Calculations on the gas-phase dissociative ionization e⁻ + IrCp(NCMe) → IrCp⁺ + MeCN + 2 e⁻ (NCMe: acetonitrile) with r2SCAN-D4//ωB97X-D3(BJ) (remark: not checked against measurements) yield a thermochemical threshold energy at 0 K of 8.60 eV.

With rev-vdW-DF2, we obtain for ring-C6 adsorbed on Al-terminated Al3Ta(110) (ring-C6: a ring of bare carbon atoms) a work function change on adsorption (one adsorbate per 1.4 nm²) of -0.03 eV and a highest harmonic wavenumber of the adsorbate of 1292 cm-1.

With r2SCAN+rVV10, we obtain for RuCpEt(CO)2 adsorbed on Si0.5Ge0.5(100)-(2×1), with one H on each dimer atom (adsorbed without dissociation, 0.82/nm²) (remark: one random arrangement of the alloy) a deformation energy of the surface of 0.01 eV, a deformation energy of the adsorbate of 0.01 eV, an interaction energy of the deformed adsorbate and surface of -0.54 eV and a nonlocal dispersion term of the adsorption energy of -0.44 eV.

With B2GP-PLYP-D3(BJ)//ωB97X-D3(BJ), we obtain for the gas-phase dissociative ionization e⁻ + SiF3(OCH2CF3) → SiF3⁺ + OCH2CF3 + 2 e⁻ (remark: not checked against measurements) a thermochemical threshold energy at 0 K of 14.48 eV.

Calculations on a surface Ga atom (bonded to 2 As, and to 2 O of the adsorbate; 0.6 Å below the adsorbate-free surface's top heavy atom) beside reacted O3 (split into O2 (on As and Ga) and O (on Ga)) on GaAs(110) (clean surface) (surface concentration Γ = 0.74 nm⁻²) with r2SCAN+rVV10 (remark: other products may be lower) yield a shortest bond length Ga-As of 2.45 Å, a longest bond length Ga-As of 2.51 Å, a shortest bond length Ga-O (to the adsorbate) of 1.95 Å and a longest bond length Ga-O (to the adsorbate) of 2.00 Å.

Calculations on an isolated system of one neutral molybdenum atom and one neutral xenon atom (lowest electronic state found, unrestricted calculation) with scalar-relativistic CCSD(T) (remark: less sure, as one determinant describes the pair poorly; unlike r2SCAN's) yield a net number of unpaired spins (2.2 Å apart) of 4.

Calculations on the reaction RuO4 → RuO4* (in which the surface's Si-N bond parts) at a full inhibitor layer of methanesulfonic acid (bound by MeSO3H + NH2* → CH3SO3* + NH3; 3.4 per nm²), less one molecule per cell, on amorphous Si3N4, surface groups: 4.3 NH2/nm² + 4.3 NH/nm² (in-plane cell area 1.16 nm², pressure of the gas 10 Pa) with transition-state theory on optB88-vdW//r2SCAN+rVV10 (remark: not checked against measurements; a structure isn't fully relaxed; from a constrained structure, not a true saddle; its edge-sharing tetrahedra may be unusually reactive; one patch of a glass that a learned potential made; the final products' energy is unknown; the slab has a lower form; with estimated vibrations) yield a log10 of the net rate per site in s⁻¹, ignoring competing reactions (150 °C) of -34.2, a log10 of the net rate per site in s⁻¹, ignoring competing reactions (250 °C) of -27.5 and a log10 of the net rate per site in s⁻¹, ignoring competing reactions (350 °C) of -22.9.

With r2SCAN (VASP), we obtain for interstitial sodium at an intrinsic stacking fault on the (111) plane of GaP (space group F-43m) (in the q = +1 charge state) (remark: not checked against measurements; uncertain by about 0.005 eV from the potential step across the fault) a segregation energy (on the lowest site in the fault, negative if bound, from the side of the polar fault on which the guest's energy is lower) of -0.548 eV.

Calculations on the gas-phase dissociative electron attachment e⁻ + nBuSH → CH3CH2CH2CH2S + H⁻ (parent molecule: 1-butanethiol) with PBE0-D3(BJ)//ωB97X-D3(BJ) (remark: not checked against measurements) yield a thermochemical threshold energy at 0 K of 2.96 eV.

With DFT (r2SCAN), we obtain for an additional aluminum atom in the amorphous W64B20N16 matrix (inserted into the largest voids, then relaxed, average over sites) (remark: not checked against measurements; a learned potential made the glass) a solution energy (against bulk Al) of 0.38 eV.

With rev-vdW-DF2, we obtain for the reaction AlH(CH3)2Br* + TiBr3* → Ti(CH3)Br3* + AlH(CH3)Br* on Al-terminated Al3Ti(110) (remark: this method missed its lab check; the program warned about an electronic state) an activation barrier from the separately adsorbed reactants of 0.40 eV.

With LC-ωPBE-D3(BJ)/SMD//B3LYP-D4 with no outer waters and a literature proton hydration energy, we obtain for the aqueous half-reaction [Cr(H2O)6]³⁺ + e⁻ ⇌ [Cr(H2O)6]²⁺ (remark: the same calculation in ωB97M-V/SMD missed its lab check; the method's mean absolute error on like measurements is 0.44 V) a standard reduction potential vs SHE of 0.46 V.

With HSE06-D3(BJ)//r2SCAN+rVV10, we obtain for MoO2Cl2 adsorbed on a full inhibitor layer of (dimethylamino)trimethylsilane (bound by SiMe3(NMe2) + H* → SiC3H9* + C2H7N; 3.0 per nm²) on hydroxylated monoclinic ZrO2(-111), with 4.5 bridging OH per nm² (1.33 nm² cell) (remark: not checked against measurements) a molecular adsorption energy (negative if bound) of -0.41 eV.

With DFT (r2SCAN), we obtain for the Σ5 (310)[001] symmetric tilt grain boundary in rock-salt TiN (remark: not checked against measurements) a grain boundary energy of 1.994 J/m² and an excess volume per area of 0.64 Å.

With DFT (LDA), we obtain for gallium-doped tetragonal ZrO2 (space group P42/nmc) with Ga on 6.25% of its cation sites and compensating vacancies on 1.56% of its O sites (ε_xx = ε_yy = 0% referred to the polar phase's (001) plane, this phase's own lowest-energy orientation, one SQS realization, Zr30Ga2O63) (remark: the same calculation in r2SCAN+rVV10 missed its lab check) a mean static permittivity (at fixed strain) of 38.8, a static permittivity normal to the film (at fixed strain, with its fourfold axis in the film's plane) of 47.8, a lowest principal static permittivity (at fixed strain) of 20.0, a middle principal static permittivity (at fixed strain) of 47.8 and a highest principal static permittivity (at fixed strain) of 48.5.

Calculations on one H2 molecule in vitreous Si2N2O (min.-energy site, 1 cell, d(center–nearest atom) = 2.73 Å in pristine glass, min. contact d(H···O) = 2.57 Å) with r2SCAN+rVV10 (remark: not checked against measurements; a learned potential made the glass) yield a solution energy (from the free gas, negative if bound) of -0.12 eV and a zero-point correction to the solution energy of 0.09 eV.

Calculations on tricarbonyl(trimethylenemethane)ruthenium adsorbed on amorphous HfO2 with 6.7 OH/nm² (1.19 nm² surface unit cell) with HSE06-D3(BJ)//r2SCAN+rVV10 (remark: not checked against measurements; one patch of a glass that a learned potential made) yield a molecular adsorption energy (negative if bound) of -1.07 eV.

Calculations on the dissociation of adsorbed CH2NH into adsorbed CH2 and NH on Si-terminated hexagonal MoSi2(10-11) with RPBE//rev-vdW-DF2 (remark: not checked against measurements) yield a reaction energy (each species adsorbed separately) of -0.61 eV.

With HSE06 on r2SCAN geometries, we obtain for a Zn atom (bonded to 4 O; 3.26 Å from the defect) at interstitial H (charge +1; as a hydroxyl; nearest metals In at 2.5 Å, In at 2.7 Å, Zn at 2.8 Å, In at 2.9 Å and In at 3.0 Å) in amorphous indium gallium zinc oxide with an atomic ratio of In:Ga:Zn = 5:1:3 (remark: such values missed their lab check; a learned potential made the glass) a quadrupole coupling C_Q of ⁶⁷Zn of 15.9 MHz.

With rev-vdW-DF2, we obtain for CH3CC* → CH2CC* + H* on the Al-terminated θ-CuAl2(001) surface a C-H distance in the transition state (breaking bond) of 1.60 Å, a magnitude of the transition state's imaginary frequency (rigid slab) of 827 cm-1, a net Bader charge on the adsorbate in the transition state of -1.96 e and a zero-point correction to the forward barrier of -0.19 eV.

Calculations on the second intermediate in the aqueous cleavage of the Si-N bond of Si(NH2)2-NH in the ring Si(NH2)2NH(SiH2NH)2 (a cluster model of silicon nitride) by F⁻ (3 further explicit waters, etchant at 1 mol/L, associative path; at this point: adduct) with ωB97M-V/SMD//B3LYP-D4 yield a Si-N Wiberg bond order (bond to the leaving group) of 0.71, an intrinsic atomic orbital charge on the central Si of 1.75 e, an intrinsic atomic orbital charge on the leaving N of -1.19 e and a Si-F Wiberg bond order (new bond) of 0.47.

Calculations on the aqueous oxidation of the Si-Si bond of Si(OSiH3)(SiH3)2-SiH3 (a cluster model of silicon under its native oxide) by HO2⁻ (reactants plus 3 explicit H2O, etchant conc. 1 M, multistep oxidative route) with r2SCAN-D4/SMD//B3LYP-D4 (remark: this method missed its lab check; the change with temperature is unreliable; rough, as its top isn't a saddle) yield a log10 of the Eyring rate per bond in s⁻¹ (80 °C, 1 mol/L of etchant) of 8.2.

Calculations on Cu on Zn's site next to a vacancy of O in wurtzite ZnO (space group P63mc) (charge +2, spin 1/2, about Cs symmetry) with PBEsol on HSE06 geometries yield a net spin on all the Cu atoms of 0.52 electrons, a net spin on all the O atoms of 0.42 electrons and a net spin on all the Zn atoms of 0.06 electrons.

With DFT (r2SCAN), we obtain for a Ga atom (bonded to 4 O; 3.53 Å from the defect) at interstitial H (charge +1; as a hydroxyl; nearest metals In at 2.5 Å, In at 2.7 Å, Ga at 3.0 Å, In at 3.2 Å and In at 3.3 Å) in amorphous indium gallium zinc oxide with an atomic ratio of In:Ga:Zn = 1:4:1 (remark: such values missed their lab check; a learned potential made the glass) a quadrupole coupling C_Q of ⁷¹Ga of 27.1 MHz and a field-gradient asymmetry η of 0.87.